Calculated properties

compound, system, functional, remark, thermochemical threshold energy at 0 K [eV]
gas-phase dissociative electron attachment e⁻ + SiF(OMe)2 → Si(OMe)2 + F⁻, -, B2GP-PLYP-D3(BJ)//ωB97X-D3(BJ), not checked against measurements, 1.18
gas-phase dissociative attachment (e + CuCl(NH2) → NH2⁻ + CuCl), -, ωB97M-V//ωB97X-D3(BJ), not checked against measurements; the double hybrid and the other functionals disagree, 1.60
gas-phase dissociative ionization e⁻ + SiCl3(StBu) → SiCl3⁺ + StBu + 2 e⁻, -, ωB97M-V//ωB97X-D3(BJ), not checked against measurements, 11.55
the gas-phase dissociative electron attachment e⁻ + B(CF3)3 → B(CF3)2 + CF3⁻, -, r²SCAN-D4//ωB97X-D3(BJ), not checked against measurements, 2.50
the gas-phase dissociative electron attachment e⁻ + SiH2(NMe2) → SiH2 + NMe2⁻, -, B2GP-PLYP-D3(BJ)//ωB97X-D3(BJ), not checked against measurements, 2.60
gas-phase dissociative ionization e⁻ + PH2(SiMe3) → PH(SiMe3) + H⁺ + 2 e⁻, -, CCSD(T)//ωB97X-D3(BJ), not checked against measurements, 17.07
gas-phase EI fragmentation CoFCl + e⁻ → [CoF]⁺ + Cl + 2e⁻, -, PBE0-D3(BJ)//ωB97X-D3(BJ), not checked against measurements, 13.00
reaction NbBr4(g) + e⁻ → NbBr3⁺(g) + Br⁻(g) + e⁻, -, ωB97M-V//ωB97X-D3(BJ), not checked against measurements, 8.00
gas-phase ion-pair formation e⁻ + Zr(CF3)(OMe)3 → Zr(CF3)(OMe)2⁺ (rearranged) + OCH3⁻ + e⁻, -, PBE0-D3(BJ)//ωB97X-D3(BJ), not checked against measurements, 8.63
gas-phase dissociative ionization e⁻ + Ga(CH2Ph)Cl2 → GaCl2 + CH2Ph⁺ + 2 e⁻, -, B2GP-PLYP-D3(BJ)//ωB97X-D3(BJ), not checked against measurements, 9.84
dissociative ionization of gaseous GaBr3(C2H4) to GaBr3⁺ + C2H4 + 2e⁻ by electron impact, -, CCSD(T)//ωB97X-D3(BJ), not checked against measurements, 10.84
gas-phase negative ion formation via e⁻ + TiF4(PH3) → TiF3(PH3) + F⁻, -, PBE0-D3(BJ)//ωB97X-D3(BJ), not checked against measurements, 2.12
reaction AlH(NH3)(g) + e⁻ → Al(NH3)⁺(g) + H⁻(g) + e⁻, -, B2GP-PLYP-D3(BJ)//ωB97X-D3(BJ), not checked against measurements, 7.35
the gas-phase dissociative ionization e⁻ + RuF(CO) → Ru(CO) + F⁺ + 2 e⁻, -, CCSD(T)//ωB97X-D3(BJ), not checked against measurements, 21.72
gas-phase dissociative ionization e⁻ + Hacac → acac⁺ (rearranged) + H + 2 e⁻, "parent molecule: acetylacetone (enol), acac: the neutral radical of the acetylacetonato ligand", PBE0-D3(BJ)//ωB97X-D3(BJ), -, 12.37
gas-phase dissociative electron attachment e⁻ + BHEt → BEt + H⁻, -, CCSD(T)//ωB97X-D3(BJ), not checked against measurements, 2.38
the gas-phase ion-pair formation e⁻ + AlHI2 → AlI2⁺ + H⁻ + e⁻, -, ωB97M-V//ωB97X-D3(BJ), not checked against measurements, 9.81
the gas-phase dissociative electron attachment e⁻ + V(NMe2) → V⁻ + NMe2, -, PBE0-D3(BJ)//ωB97X-D3(BJ), not checked against measurements, 2.51
gas-phase dissociative electron attachment e⁻ + Ge(tBu)Cl3 → GeCl3 + tBu⁻, -, ωB97M-V//ωB97X-D3(BJ), not checked against measurements, 3.26
electron-attachment-induced fragmentation of vapor-phase SOF into SF⁻ and neutral O, -, ωB97M-V//ωB97X-D3(BJ), not checked against measurements, 3.13
gas-phase dissociative electron attachment e⁻ + NiH(acac) → Ni(acac)⁻ + H, acac: acetylacetonato, ωB97M-V//ωB97X-D3(BJ), not checked against measurements, 2.14
the gas-phase ion-pair formation e⁻ + TeH(tBu) → Te(tBu)⁺ + H⁻ + e⁻, -, r²SCAN-D4//ωB97X-D3(BJ), not checked against measurements, 9.88
gas-phase dissociative ionization e⁻ + Mo(PhEt)(CO)2 → Mo(CO)2⁺ + PhEt + 2 e⁻, PhEt: ethylbenzene, PBE0-D3(BJ)//ωB97X-D3(BJ), not checked against measurements, 10.07
reaction MoBr(CO)(g) + e⁻ → Mo(CO)⁺(g) + Br⁻(g) + e⁻, -, B2GP-PLYP-D3(BJ)//ωB97X-D3(BJ), not checked against measurements, 7.31
the gas-phase ion-pair formation e⁻ + Ti(O)H → TiH⁺ + O⁻ + e⁻, -, PBE0-D3(BJ)//ωB97X-D3(BJ), not checked against measurements, 12.08
the gas-phase dissociative electron attachment e⁻ + SnMe(NH2)2 → Sn(NH2)2⁻ + CH3, -, B2GP-PLYP-D3(BJ)//ωB97X-D3(BJ), not checked against measurements, 0.71
gas-phase ion-pair formation e⁻ + ZnMe(OAc) → ZnMe⁺ + OAc⁻ + e⁻, -, r²SCAN-D4//ωB97X-D3(BJ), not checked against measurements, 8.77
the gas-phase dissociative electron attachment e⁻ + Me-amd → CH3NCNCH3 + CH3⁻, "parent molecule: the neutral radical of the N,N'-dimethylacetamidinato ligand", ωB97M-V//ωB97X-D3(BJ), not checked against measurements, 1.10
the gas-phase dissociative ionization e⁻ + CFClI2 → CFI2⁺ + Cl + 2 e⁻, -, PBE0-D3(BJ)//ωB97X-D3(BJ), -, 10.73
gas-phase dissociative electron attachment e⁻ + PdCpF → PdCp⁻ (rearranged) + F, -, r²SCAN-D4//ωB97X-D3(BJ), not checked against measurements; a ground state's spin is unsure, 2.78
gas-phase dissociative electron attachment e⁻ + GaMe(OiPr) → Ga(OiPr) + CH3⁻, -, CCSD(T)//ωB97X-D3(BJ), not checked against measurements, 0.80
H⁺ fragment ion production via e⁻ + CH2OH → HOCH + H⁺ + 2e⁻ in the gas phase, parent molecule: hydroxymethyl radical, r²SCAN-D4//ωB97X-D3(BJ), not checked against measurements, 17.38